| Crystal | Case | Functional | Remark | Result |
|---|---|---|---|---|
| diamond (carbon) | nitrogen interstitial, q = -1, C2v | r²SCAN | - | d_min(N–C) at the defect 1.273 Å; net integrated spin magnetization 0 μ_B |
| clean TiN(100) surface | N atom (in C10H24N3W; bonded to 2 C and W, and to Ti of the surface) of the adsorbed product of the step W(NtBu)2(NMe2)2 → W(NtBu)2(NMe2)* + NMe2*, adsorbed at a surface density of 0.86 × 10¹⁴ per cm² | r2SCAN+rVV10 | the product may have lower forms | r(N-C) 1.47 Å; r(N-W) 2.15 Å; interatomic distance of the N-Ti bond (adsorbate to substrate) 2.16 Å; z coordinate relative to the highest non-hydrogen atom of the slab without adsorbate 2.2 Å |
| OH-terminated m-HfO2(-111) (terminal OH: 2.3 nm⁻², bridging OH: 2.3 nm⁻²) | N atom (in C12H29N3Ta; bonded to C and Ta, and to Hf of the surface) of the adsorbed product of the step O-H* + Ta(NtBu)(NEt2)3 → O-Ta(NtBu)(NEt2)2* + HNEt2, adsorbed at a surface density of 0.76 × 10¹⁴ per cm² | r2SCAN+rVV10 | the product may have lower forms | r(N-C) 1.50 Å; r(N-Ta) 1.94 Å; interatomic distance of the N-Hf bond (adsorbate to substrate) 2.24 Å; z coordinate relative to the highest non-hydrogen atom of the slab without adsorbate 0.7 Å |
| a-SiO2 (4.1 F/nm²) | N atom (bonded to 2 C and Hf; one of 3 alike) of intact adsorbed Hf(NEtMe)4, adsorbed at a surface density of 0.69 × 10¹⁴ per cm² | r2SCAN+rVV10 | one small patch, and a learned potential made the glass; the surface is metastable, as it has a lower form | r(N-C) 1.45 Å; r(N-Hf) 2.04 Å; z coordinate relative to the highest non-hydrogen atom of the slab without adsorbate 1.9 Å |
| hydroxylated hexagonal La2O3(0001) (10.0 OH/nm²) | N atom (in C6H18N3Zr; bonded to 2 C and Zr; accepting an H bond from O; one of 3 alike) of the adsorbed product of the step O-H* + Zr(NMe2)4 → O-Zr(NMe2)3* + HNMe2, adsorbed at a surface density of 0.83 × 10¹⁴ per cm² | r2SCAN+rVV10 | one of several forms of this termination; the surface is metastable, as it has a lower form; the product may have lower forms | r(N-C) 1.45 Å; r(N-Zr) 2.20 Å; H···A distance as acceptor A in O–H···A 2.02 Å; z coordinate relative to the highest non-hydrogen atom of the slab without adsorbate 1.8 Å |
| bare GaAs(110) | N atom (in C6H18N3Ti; bonded to 2 C and Ti; one of 2 alike) of the adsorbed product of the step Ti(NMe2)4 → Ti(NMe2)3* + NMe2*, coverage 0.74 per nm² | r2SCAN+rVV10 | the product may have lower forms | r(N-C) 1.45 Å; r(N-Ti) 1.88 Å; z coordinate relative to the highest non-hydrogen atom of the slab without adsorbate 2.9 Å |
| W(110) (clean surface) | N atom (bonded to 2 C and Si, and to W of the surface; one of 3 alike) of intact adsorbed SiH(NMe2)3, adsorbed at a surface density of 0.88 × 10¹⁴ per cm² | r2SCAN+rVV10 | at best metastable, as a reacted form is lower | r(N-C) 1.48 Å; r(N-Si) 1.87 Å; interatomic distance of the N-W bond (adsorbate to substrate) 2.27 Å; z coordinate relative to the highest non-hydrogen atom of the slab without adsorbate 2.4 Å |
| (0001)-oriented wurtzite-phase ZnO, surface-hydroxylated to 5.6 bridging OH groups/nm² | N atom (in C2H7GaNO; bonded to 2 C and Ga, and to Zn of the surface) of the adsorbed product of the step O-Ga(NMe2)2* + H2O → O-Ga(NMe2)(OH)* + HNMe2 (earlier: Ga(NMe2)3 monomer binds at O-H and loses NMe2 as HNMe2), adsorbed at a surface density of 0.92 × 10¹⁴ per cm² | r2SCAN+rVV10 | the slab has an unscreened polarization field; the product may have lower forms | r(N-C) 1.47 Å; r(N-Ga) 1.98 Å; interatomic distance of the N-Zn bond (adsorbate to substrate) 2.03 Å; z coordinate relative to the highest non-hydrogen atom of the slab without adsorbate 0.9 Å |